{"compound": "WMo6", "space_group": "R-3", "method": "DFT (PBEsol)", "unit-cell edge length a [Å]": 11.73, "lattice constant c [Å]": 2.716, "density [g/cm^3]": 11.69, "nearest-neighbor distance averaged over all atoms [Å]": 2.714, "distance from molybdenum to the closest atom in its first coordination shell [Å]": 2.713, "distance from Mo to its farthest first-shell neighbor [Å]": 2.718}
{"compound": "LaPb2NbO6", "space_group": "Amm2, No. 38", "system": "+0.75% biaxial strain in the (001) plane", "method": "DFT (PBE)", "unit-cell edge length a [Å]": 8.106, "b [Å]": 6.624, "lattice constant c [Å]": 6.988, "density [g/cm^3]": 6.569, "nearest-neighbor distance averaged over all atoms [Å]": 2.088, "distance from oxygen to the closest atom in its first coordination shell [Å]": 1.822}
{"compound": "Ga6TeSe2S3", "space_group": "Cm, No. 8", "method": "RPBE+D3", "remark": "doubtful: it includes the strain energy of another functional's geometry", "formation energy [eV per atom]": -0.60}
{"compound": "Hf3TiO8", "space_group": "I-42m, No. 121", "system": "-2.4% uniaxial strain along [110]", "method": "DFT (r2SCAN)", "⟨ε⊥⟩ [%]": 1.197}
{"compound": "FeCoPtNi", "space_group": "Pmmm, No. 47", "method": "PET-OMat-S (machine-learned potential)", "atomic volume [Å^3/atom]": 12.4}
{"compound": "Zn4SnSiO8", "space_group": "F-43m", "system": "+2.4% shear strain between [110] and [001]", "method": "DFT (r2SCAN)", "nearest-neighbor distance averaged over all atoms [Å]": 1.875, "distance from oxygen to the closest atom in its first coordination shell [Å]": 1.677, "distance from O to its farthest first-shell neighbor [Å]": 2.043}
{"compound": "ZrSi5C5Sn", "space_group": "P3m1, No. 156", "method": "DFT (PBE)", "remark": "doubtful: it includes the strain energy of another functional's geometry", "formation energy [eV per atom]": 0.17}
{"compound": "WNbSe4", "space_group": "P-6m2, No. 187", "method": "PBE+D3(BJ)", "DOS near EF (about ±0.2 eV) [states/eV per atom]": 0.461}